Calculated properties

r²SCAN predicts that a Ga atom (bonded to 4 O; 3.52 Å from the defect) at an O vacancy (charge +2; the missing O was bonded to 1 Ga and 3 Zn; nearest metals Zn at 2.1 Å, Zn at 2.1 Å, Ga at 2.1 Å, Zn at 2.3 Å and Ga at 3.1 Å) in glassy InGaZnO4 (remark: such values missed their lab check; a learned potential made the glass) has a C_Q (e²qQ/h) of ⁷¹Ga of 16.5 MHz and a quadrupole asymmetry parameter η of 0.72.
LDA gives (Lu + F)-doped rutile TiO2 (8-f.u. cell, 1 Ti replaced with Lu, 1 O replaced with F) (most stable configuration found, fully relaxed cell, orthorhombic Imm2, parent rutile axes with a ≤ b) (remark: not checked against measurements) a unit-cell dimension a of 4.595 Å, a lattice parameter b of 4.595 Å, a length of lattice vector c of 2.988 Å, a V_cell/Z of 31.53 Å^3 and a maximum deviation of the cell angles from 90° of 1.5 deg.
r²SCAN gives O-site N (NO) in beta-Ga2O3 (most stable configuration of each charge state) (remark: not checked against measurements) a lowest principal value of the defect elastic dipole, q = -1, Fermi energy at the valence-band maximum (expansion positive) of 3.4 eV, a median eigenvalue of Pij for q = -1 and EF = Ev (positive = lattice expansion) of 3.8 eV and a largest principal elastic dipole component, q = -1, Fermi level referenced to and set at the VBM (positive sign for lattice dilation) of 5.4 eV.
r2SCAN-D4//ωB97X-D3(BJ) predicts that the gas-phase dissociative ionization e⁻ + AsO → As + O⁺ + 2 e⁻ (remark: not checked against measurements) has a thermochemical threshold Eth(0 K) of 18.65 eV.
r2SCAN on r2SCAN+rVV10 geometries predicts that an O atom (bonded to H and C, and to Co of the surface) of intact adsorbed EtOH on clean Co(0001) surface (coverage = 1.19/nm2) has a Q_Bader of O (ground state) of -1.19 e, an atoms-in-molecules (AIM) charge on O with the core vacancy present and its charge counted of -0.82 e and a screening electrons gained by the adsorbate with the core hole (Bader count, which overstates charge transfer) of 0.41.
r²SCAN predicts that interstitial H in α-quartz SiO2 [P3221] (in the lowest form on its migration path) (remark: not checked against measurements) has a lowest principal value of the defect elastic dipole, q = +1, Fermi energy at the valence-band maximum (expansion positive) of -1.5 eV, a median eigenvalue of Pij for q = +1 and EF = Ev (positive = lattice expansion) of 0.2 eV and a largest principal elastic dipole component, q = +1, Fermi level referenced to and set at the VBM (positive sign for lattice dilation) of 0.8 eV.
ωB97M-V//ωB97X-D3(BJ) predicts that the gas-phase dissociative electron attachment e⁻ + Ru(CO)(CNMe) → Ru(CO)⁻ + CNMe (CNMe: methyl isocyanide) (remark: not checked against measurements; a ground state's spin is unsure) has a thermochemical threshold Eth(0 K) of 0.59 eV.
rev-vdW-DF2//r2SCAN+rVV10 predicts that WCl5 adsorbed on 4H-SiC(0001), with one OH on each top Si atom (coverage 1.02 per nm², intact) (remark: not checked against measurements; an idealized termination) has an adsorption energy E_ads (negative = exothermic) of -0.37 eV.
r2SCAN with semicore states predicts that an O atom (bonded to 3 In and 1 Ga at 2.10 to 2.19 Å) in amorphous In-Ga mixed oxide with a molar In-to-Ga ratio of 3:1 (undefected host, quenched structure no. 4) (remark: such values missed their lab check; a learned potential made the glass) has a NQCC C_Q for ¹⁷O of -1.48 MHz.
BEEF-vdW on rev-vdW-DF2 geometries gives an ordered monolayer of the phosphonic acid C2H7O3P (R-PO(OH)2 → RPO3H* + ½ H2, R = ethyl) on bare W(110) (remark: this kind of calculation missed its lab check) a molecular areal density of lowest energy per molecule (candidates 3.54, 4.04 and 4.72) of 3.54 molecules/nm².
LDA predicts that HfO2:Ti (Pca2₁, Ti on 6.25% of cation sites) (biaxially strained (0%) (111) film, single Hf30Ti2O64 SQS, coherent polarization reversal through the tetragonal structure) (remark: not checked against measurements; the tetragonal structure is distorted) has an energy barrier for polarization reversal of 79.7 meV per formula unit, a relative energy of the reversed state (initial state = 0, dopants not redistributed) of 1.9 meV per formula unit and a spontaneous polarisation along c, taken as half the switched charge of 57.6 μC cm⁻².
LAK on r2SCAN geometries gives a Zn atom (neighbours O at 1.87, 1.96, 2.02 and 2.05 Å; nearest metal Zn at 2.76 Å; 4.53 Å from the defect) at an O vacancy (charge +1; the missing O was bonded to 1 Ga and 3 Zn; nearest metals Zn at 1.6 Å, Zn at 1.9 Å, Zn at 2.2 Å, Ga at 3.2 Å and Zn at 3.2 Å) in amorphous Ga-Zn mixed oxide with a molar Ga-to-Zn ratio of 1:2 (remark: a learned potential made the glass; this form is never the stable one in HSE06) a s-orbital spin population in the atom's PAW sphere of 0.005 electrons, a p contribution to the atom's net spin in its projector augmented-wave (PAW) sphere of 0.003 electrons and a d-orbital spin population in the atom's PAW sphere of 0.001 electrons.